DFT results

Q: What does vdW-DF-cx give for a neutral Te-on-Pb antisite (site 1 of 5) in Pb5CdSe3Te3 (Pmm2) (24-atom cell, from the pure elements) (remark: doubtful: it includes the strain energy of another functional's geometry)?
A: The ΔEf is 2.1 eV.

Task: estimate the r2SCAN+SOC result for antiperovskite AlLa3N.
Answer: DOS within ~0.4 eV of EF 0.518 states/eV per atom

Q: What does rev-vdW-DF2 give for In4AlGaTe2Se4 (Cm)?
A: The average volume per atom is 30 Å³/atom.

Q: What does GAM give for the (110) surface of half-Heusler HfRhAs (F-43m) (6.4 Å film)?
A: The calculated band gap is 0.0 eV.

Q: What does HISS give for the (101) surface of Cr3B2 (P4/mbm) (8.9 Å film)?
A: The DOS within ~0.2 eV of EF is 0.325 states/eV per atom.

Task: estimate the r2SCAN result for GaIn3La4O12 (P-1).
Answer: ΔEf -2.9 eV atom⁻¹

Q: What does WC give for BaMg2Au (R3m)?
A: The calculated band gap is 0.0 eV.

Q: What does rev-vdW-DF2 give for a (100)-oriented film of NiCoBaP2 (ca. 8 Å thick, outermost barium exchanged for strontium)?
A: The work function is 4.1 eV.